Computed values

Q: What does r2SCAN+rVV10 give for C9H18N4O6 [P1]?
A: The hole effective mass m_h* at 14° to the [110] axis is 4.5 m_e, the hole effective mass m_h* at 2° to the [1−10] axis is 8.0 m_e and the hole mass 2° off the ab-plane normal is 44 m_e.

Q: What does r²SCAN give for Sc2NiAl8 [P4/mmm]?
A: The plasma frequency is 4.83 eV, the rms band velocity at the Fermi level is 7.21 ×10⁵ m/s, the product of resistivity and mean free path is 15.9 ×10⁻¹⁶ Ω m², the lowest free-carrier plasma energy is 3.03 eV, the highest plasma frequency ω_p in any direction is 5.52 eV and the product of bulk resistivity and mean free path (ρ_0λ) along the optimal axis is 12.6 ×10⁻¹⁶ Ω m².